compound	symmetry	case	method	WF [eV]
HfNbAlC	P-3m1	(10-10) surface, 5.5 Å film	r²SCAN	4.31
PtCdPb	-	(110) film, about 9 Å thick	GGA-PBE	4.17